orthorhombic ordered InAs0.25Sb0.75 (#38)
functional: TM
remark: doubtful: it includes the strain energy of another functional's geometry
relative energy vs. Pmm2 ordering: 6.171 meV atom⁻¹

orthorhombic MoCu3RuNi3 (#38)
functional: vdW-DF
remark: doubtful: it includes the strain energy of another functional's geometry
relative energy vs. Pmm2 ordering: -32.18 meV atom⁻¹

triclinic AlGaSSe2 (#1)
functional: PBEsol0
remark: doubtful: it includes the strain energy of another functional's geometry
relative energy vs. Pmm2 ordering: 0.831 meV atom⁻¹

Ti2SSe3 (P2/m)
functional: MACE-MPA-0 (machine-learned potential)
remark: doubtful: it includes the strain energy of another functional's geometry
relative energy vs. Pmm2 ordering: -5.787 meV atom⁻¹

hexagonal Mo3VS8 (#194)
functional: MS-PBEl
remark: doubtful: it includes the strain energy of another functional's geometry
relative energy vs. Pmm2 ordering: 5.040 meV atom⁻¹

ScCoBC (Pmc21)
functional: AM05
remark: doubtful: it includes the strain energy of another functional's geometry
relative energy vs. Pmm2 ordering: -35.96 meV atom⁻¹

orthorhombic PbSnTe2 (#47)
functional: r²SCAN
relative energy vs. Pmm2 ordering: 1.067 meV atom⁻¹

Al2In2NPAs2 (Amm2)
functional: HSE
remark: doubtful: it includes the strain energy of another functional's geometry
relative energy vs. Pmm2 ordering: -21.33 meV atom⁻¹

Hg2Ge2SeS (Fmm2)
functional: r²SCAN
remark: doubtful: it includes the strain energy of another functional's geometry
relative energy vs. Pmm2 ordering: -3.542 meV atom⁻¹

triclinic In2GaBP4 (#1)
functional: PET-OMat-S+D3(BJ) (machine-learned potential)
relative energy vs. Pmm2 ordering: -11.82 meV atom⁻¹

AlGaS2Te (Cc)
functional: r2SCAN0
remark: doubtful: it includes the strain energy of another functional's geometry
relative energy vs. Pmm2 ordering: 0.179 meV atom⁻¹

Mg2HgZnSeTe3 (Pm)
functional: mBEEF
remark: doubtful: it includes the strain energy of another functional's geometry
relative energy vs. Pmm2 ordering: -24.83 meV atom⁻¹

orthorhombic SiSSe (#17)
functional: rev-vdW-DF2
relative energy vs. Pmm2 ordering: -13.46 meV atom⁻¹

orthorhombic ordered In0.25Al0.75As (#42)
functional: r²SCAN
relative energy vs. Pmm2 ordering: -4.095 meV atom⁻¹

orthorhombic Zn6SSe2Te3 (#39)
functional: MS1
remark: doubtful: it includes the strain energy of another functional's geometry
relative energy vs. Pmm2 ordering: -0.484 meV atom⁻¹

monoclinic CoRuNi2 (#6)
functional: BEEF-vdW
remark: doubtful: it includes the strain energy of another functional's geometry
relative energy vs. Pmm2 ordering: 5.218 meV atom⁻¹

orthorhombic ordered Mg0.25Zn0.25Hg0.5Se0.25Te0.75 (#39)
functional: GGA-PBEsol
relative energy vs. Pmm2 ordering: -8.097 meV atom⁻¹

monoclinic MnFe3B4 (#15)
functional: HSE
remark: doubtful: it includes the strain energy of another functional's geometry
relative energy vs. Pmm2 ordering: 13.80 meV atom⁻¹

Zn3HgSe4 (Pmm2), Pm order
functional: Stillinger-Weber (force field)
relative energy vs. Pmm2 ordering: 0.000 meV atom⁻¹

orthorhombic ordered YSc0.5Ga0.5N2 (#47)
functional: HSE
relative energy vs. Pmm2 ordering: 71.70 meV atom⁻¹

Co6NiPd (Pm), Pm order with 56% unlike pairs
functional: EAM (force field)
relative energy vs. Pmm2 ordering: -1.034 meV atom⁻¹

orthorhombic MoSi3C4 (#25), Pm configuration
functional: vdW-DF2
remark: doubtful: it includes the strain energy of another functional's geometry
relative energy vs. Pmm2 ordering: -0.018 meV atom⁻¹

CdHgSSe (I-4m2)
functional: GGA-PBEsol
relative energy vs. Pmm2 ordering: -1.028 meV atom⁻¹

orthorhombic BeZnSeTe (#17)
functional: HISS
remark: doubtful: it includes the strain energy of another functional's geometry
relative energy vs. Pmm2 ordering: -1.131 meV atom⁻¹